Calculated properties

compound; symmetry; method; result; lab value
Hf3NbTe2; P4mm; r2SCAN+D4; "ρ_calc 10.15 g/cc; E_hull (compound itself excluded from the hull) 46 meV per atom; DOS at the Fermi level 1.03 per eV per atom"; -
KSr2Nb3O10; Amm2; r2SCAN; ΔHf -3.06 eV per atom; -
K4O4STe; R3m, no. 160; HSE06; calculated smallest direct gap 3.26 eV; -
F4LuTl; P3_121, no. 152; HSE06; net spin moment 0.00 μ_B/atom; -
ZnTe; P6422; an optimally tuned hybrid (PBE-based); "tuned SR EXX fraction 29.1 %; Wannier spread Ω of the orbital used for tuning 3.75 Å²"; -
cubic elpasolite Cs2NaLaBr6; Fm-3m; r2SCAN; "ρ_calc 3.86 g/cc; E_hull (compound itself excluded from the hull) 14 meV per atom; E_coh per atom 3.56 eV per atom"; Cs2NaLaBr6 (elpasolite): density 3.9 g/cm³ (approximate value, Ce-doped)
rock-salt yttrium phosphide; Fm-3m, no. 225; PBE; calculated band gap 0.00 eV; band gap 1.0 eV
Br2ClCrCs; Cc, no. 9; r2SCAN+rVV10; "largest altermagnetic band splitting 0.28 eV; average altermagnetic (AM) splitting of opposite-spin bands 0.071 eV; altermagnetic (AM) stabilisation energy ΔE = min(E_non-AM) − min(EAM) 13.5 meV per magnetic atom"; -
molybdenum trichloride (MoCl3); R-3c, no. 167; r2SCAN+U+rVV10; ρ_calc 3.73 g/cc; MoCl3 (phase not stated): density 3.74 g/cm³
CoNiSe2Tl; I-4m2, no. 119; r2SCAN+rVV10; average volume per atom 19.9 Å³ per atom; -
HNi3Si; P4/mbm, no. 127; r2SCAN; average volume per atom 8.9 Å³ per atom; -
F13Fe4Rb3; I4/mmm, no. 139; r2SCAN; net spin moment 0.00 μ_B/atom; -